## InLiMgO₃(010) [Imm2], t_film = 4.3 Å
HSE06 results
IP: 6.21 eV

## wurtz-stannite CdCu₂S₄Sn, P-on-S substitution (site 1 of 3), substituted fraction x = 1/16
HSE06 results
remark: doubtful: it includes the strain energy of another functional's geometry
substitution energy: 1.85 eV

## Ta6V7 [R-3m], (10-11) surface, 8.5 Å film
HSE06 results
near-Fermi-level density of states (DOS, window half-width ≈ 0.2 eV): 0.723 states/eV per atom

## AlFe₂Zn [P4/mmm], neutral antisite Zn on the Al sublattice, periodic cell with 32 atoms
HSE06 results
near-Fermi-level density of states (DOS, window half-width ≈ 0.4 eV): 0.325 states/eV per atom
spin polarisation near the Fermi level: -33.93 %
net spin magnetisation per cell: 44.79 μB
largest atomic spin magnetic moment: 3.067 μB

## MgTe₃Zn₂(110) [C222₁], t_film = 5.9 Å
HISS results
calculated min. direct gap: 3.412 eV

## BaCuSr₂ [R3m], Ca-on-Sr substitution (site 2 of 2), substituted fraction x = 1/14
r2SCAN+SOC results
near-Fermi-level density of states (DOS, window half-width ≈ 0.4 eV): 0.996 states/eV per atom

## ScMn2Ga4 [I4/mmm]
SOGGA results
near-Fermi-level density of states (DOS, window half-width ≈ 0.2 eV): 0.625 states/eV per atom
spin polarisation near the Fermi level: -3.65 %
largest atomic spin magnetic moment: 2.469 μB

## ordered Hf₀.₅Zr₀.₅TaGe [I4mm], vanadium-on-Ta substitution, substituted fraction x = 1/10
PBEsol results
substitution energy: -0.17 eV

## C₄Mo₃Ta₃(110) [P4mm], t_film = 8.8 Å
r2SCAN+SOC results
WF: 3.89 eV

## Pd₄Si [P4/nbm]
PET-OMAD-S (machine-learned potential) results
mean atomic volume: 14.7 Å³ per atom

## C40 CrSi2 [P6222], Au substituting for Si, 1 in 18
r2SCAN+rVV10 results
calculated highest occupied to lowest unoccupied eigenvalue gap: 0.000 eV

## Bi₂Pd₄Sr(001) [P4₂/mnm], t_film = 10.9 Å
PBEsol results
specific surface energy: 1.06 J/m²

## BiMg₅, thin (101̄0)-oriented layer, approximately 8 Å in thickness, {11-20}-oriented in the parent hexagonal frame, aluminum in place of the outermost magnesium
PBEsol results
WF: 3.74 eV

## Cl₂FRb(110) [P4/mmm], t_film = 16.8 Å
vdW-DF3-opt1 results
IP: 6.35 eV

## Co₂Ge₂Lu(100) [I4/mmm], t_film = 5.8 Å
r2SCAN results
mean nearest-neighbor separation: 2.402 Å
separation of the film's two opposite outermost atomic planes: 4.141 Å
minimum atomic pair distance r_min: 2.223 Å

## Hf₂InMo [P4/mmm]
PET-OMAD-S (machine-learned potential) results
c44: 66.64 GPa
isotropic Poisson ratio (VRH): 0.319
longitudinal wave velocity of the polycrystalline aggregate: 3.907 km s⁻¹
S-wave velocity of the polycrystalline material: 2.014 km s⁻¹
ΘD (elastic): 249.2 K

## CsInP₂Zn(010) [C2/m], t_film = 4.2 Å
HISS results
remark: doubtful: it includes the strain energy of another functional's geometry
specific surface energy: 0.42 J/m²

## AlB₂Mn₂ MAB phase, Pd-on-Mn substitution, substituted fraction x = 1/10
r2SCAN results
remark: doubtful
near-Fermi-level density of states (DOS, window half-width ≈ 0.4 eV): 0.474 states/eV per atom
spin polarisation near the Fermi level: 10.30 %
net spin magnetisation per cell: 6.524 μB
largest atomic spin magnetic moment: 1.625 μB

## CsRbTe₃ [Cmc2₁]
HSE06 results
electron effective mass: 0.40 mₑ

## Br₃FrNi [P6₃/mmc], neutral antisite Br on the Ni sublattice, 30-atom supercell, referenced to the pure elements
r2SCAN results
E_form: 4.17 eV

## C₂WY(110) [Pnma], t_film = 7.2 Å
HSE12s+SOC results
remark: doubtful: it includes the strain energy of another functional's geometry
specific surface energy: 2.48 J/m²

## monoclinic C₅V₆ [C2/m]
HSE06 results
calculated VBM–CBM gap: 0.00 eV
experiment: C5V6 (phase not stated): band gap 0 eV (metallic, no gap)

## CuSc₂Y(110) [Cmcm], t_film = 8.5 Å
HSE06 results
WF: 3.39 eV

## D022 Al₃V [I4/mmm], Hf-on-vanadium substitution, substituted fraction x = 1/9
HSE06 results
near-Fermi-level density of states (DOS, window half-width ≈ 0.4 eV): 0.207 states/eV per atom

## MgNi₂O₄ [I4₁/amd], Ca-on-Mg substitution, substituted fraction x = 1/4
PBEsol+DMFT results
maximum PM-phase persistent d-shell moment: 0.988 μB
largest instantaneous d-shell magnetic moment: 1.371 μB

## In₃Sc₂Sr [P4/mmm]
MACE-MPA-0 (machine-learned potential) results
bulk modulus K: 48 GPa

## S₂Zr, thin (001)-oriented layer, approximately 13 Å thick, with Te on the outermost S sites
PBEsol results
WF: 5.20 eV

## C₅Hf₄Ta [R3̄m], neutral antisite Ta on the Hf sublattice (site 1 of 2), periodic cell with 30 atoms
OFR2 results
near-Fermi-level density of states (DOS, window half-width ≈ 0.4 eV): 0.213 states/eV per atom

## AuGaMg₂Se₄(100) [I4̄2m], t_film = 11.9 Å
HSE06 results
electron affinity: 4.49 eV

## C₂SbSnZr₄ [P6̄m2], neutral H at an interstitial site, 32-atom supercell, referenced to the pure elements
r2SCAN results
E_form: 0.43 eV

## FeIr2Ni8 [C2/m], (110) surface, 10.3 Å film
MACE-MPA-0 (machine-learned potential) results
specific surface energy: 2.66 J/m²

## Cd₄Lu₃Ni₁₆Y [P4̄3m]
PBEsol results
formation energy from the elements: -0.37 eV/atom